Task: estimate the PBEsol result for A15 Nb3Ge (Pm-3n).
Answer: formation energy -0.34 eV/atom